SiBr(CH$_{3}$)$_{2}$/W(110) adsorption system by rev-vdW-DF2 (remark: some starts fell apart, so it may be short-lived) → minimum adsorbate–surface Br–W distance 2.68 Å, C–Si bond distance in the adsorbate 1.91 Å, Si–Br bond distance in the adsorbate 2.69 Å